Calculations on Ca7Ag16CdTe16 (space group P-3m1, trigonal) with HSEsol yield a ΔH_f of -0.8 eV atom⁻¹.
Calculations on strontium sulfate (space group I4_1/a, tetragonal) (ion: Mn2+, site: Sr) with r2SCAN+U, scaled to measurement yield a r2SCAN+U-derived photon energy of Mn(II) emission of 2.30 eV.